At the r²SCAN+rVV10 level, NEt3 adsorbed on dried amorphous SiO2, with strained, exposed Si and 1.4 free OH per nm² (non-dissociative adsorption, θ = 0.69 nm⁻²) (remark: this method missed its lab check; one small patch, and a learned potential made the glass; the surface is metastable, as it has a lower form) shows an adsorption energy (negative if bound) of -1.83 eV.